{"compound": "MgCdF4", "space_group": "Cmmm", "method": "PET-MAD-S 1.6 (machine-learned potential)", "V/N [Å3/atom]": 13.0}
{"compound": "In6Ga6As2PSb9", "space_group": "P1", "method": "GGA-PBEsol", "V/N [Å3/atom]": 29.7}
{"compound": "InGaBAs3", "space_group": "P3m1", "method": "PET-OMAD-S (machine-learned potential)", "V/N [Å3/atom]": 21.2}
{"compound": "K2TaNbO6", "space_group": "I4mm", "method": "GGA-PBEsol", "V/N [Å3/atom]": 12.7}
{"compound": "TiRu2Cu", "space_group": "P4/mmm", "method": "GGA-PBEsol", "V/N [Å3/atom]": 13.3}
{"compound": "Co4IrPtNi2Si8", "space_group": "Cm", "method": "PET-OMat-S (machine-learned potential)", "V/N [Å3/atom]": 12.7}
{"compound": "Ba4Hf2Zr2S11O", "space_group": "I4/mmm", "method": "GGA-PBE", "V/N [Å3/atom]": 24.7}
{"compound": "Cs3CdPb2F9", "space_group": "P-3m1", "method": "PET-MAD-S 1.6+D3(BJ) (machine-learned potential)", "V/N [Å3/atom]": 20.6}